Calculated properties

r2SCAN with semicore states gives an O atom (bonded to 3 In at 2.05 to 2.09 Å) in InGaZnO₄ (amorphous) (defect-free, quenched sample 2) (remark: such values missed their lab check; a learned potential made the glass) a ¹⁷O quadrupole coupling constant (C_Q) of 4.95 MHz.